Calculations on Y$_3$BiO$_6$ [R$\bar{3}$] with r2SCAN, of the electrons alone, at long wavelengths yield a birefringence of 0.081 and an index of refraction of 2.101.